With DFT (r2SCAN), we obtain for NaPdIn2 in P4/mmm a calculated bandgap energy of 0.0 eV.